Q: What does r²SCAN+D3(BJ) give for monoclinic CsCdAs (No. 12) (remark: doubtful)?
A: The relative permittivity ε_r (electronic contribution, averaged over directions) is 7.233 and the directionally averaged long-wavelength refractive index is 2.689.

Task: estimate the GGA-PBEsol result for antiperovskite Mg3NSb (remark: doubtful).
Answer: relative permittivity ε_r (electronic contribution, averaged over directions) 15.34 and directionally averaged long-wavelength refractive index 3.917

Task: estimate the N12 result for monoclinic Mg4PAsI2 (No. 10) (remark: doubtful).
Answer: relative permittivity ε_r (electronic contribution, averaged over directions) 8.194 and directionally averaged long-wavelength refractive index 2.862

Task: estimate the r²SCAN result for orthorhombic BaSi2 (under uniaxial strain of +0.5% in the [001] direction) (remark: doubtful).
Answer: relative permittivity ε_r (electronic contribution, averaged over directions) 10.25 and directionally averaged long-wavelength refractive index 3.202

Task: estimate the GGA-PBEsol result for triclinic MgCdZnSe2S (No. 1).
Answer: relative permittivity ε_r (electronic contribution, averaged over directions) 6.091 and directionally averaged long-wavelength refractive index 2.468

Task: estimate the GGA-PBEsol result for monoclinic La3YIn4S12 (No. 6).
Answer: relative permittivity ε_r (electronic contribution, averaged over directions) 8.694 and directionally averaged long-wavelength refractive index 2.949

Task: estimate the r²SCAN result for RbAuS2 (P4/mbm).
Answer: relative permittivity ε_r (electronic contribution, averaged over directions) 5.678 and directionally averaged long-wavelength refractive index 2.383

Q: What does r²SCAN give for monoclinic ordered Mg0.25Cd0.75Te0.75Se0.25 (No. 6) (remark: doubtful)?
A: The relative permittivity ε_r (electronic contribution, averaged over directions) is 6.440 and the directionally averaged long-wavelength refractive index is 2.538.

Task: estimate the GGA-PBEsol result for rhombohedral ordered ZnS0.2Se0.8 (No. 160) (+2.4% (11-20) biaxial strain) (remark: doubtful).
Answer: relative permittivity ε_r (electronic contribution, averaged over directions) 7.275 and directionally averaged long-wavelength refractive index 2.697

Task: estimate the r²SCAN+D3(BJ)-ATM result for tetragonal Fr2NbSeCl5 (No. 107).
Answer: relative permittivity ε_r (electronic contribution, averaged over directions) 3.215 and directionally averaged long-wavelength refractive index 1.793

Q: What does r²SCAN+D3(BJ)-ATM give for tetragonal MgLiAgTiSe4 (No. 82)?
A: The relative permittivity ε_r (electronic contribution, averaged over directions) is 6.156 and the directionally averaged long-wavelength refractive index is 2.481.

Task: estimate the LDA result for MgH4O2Br2 (C2/m).
Answer: relative permittivity ε_r (electronic contribution, averaged over directions) 2.729 and directionally averaged long-wavelength refractive index 1.652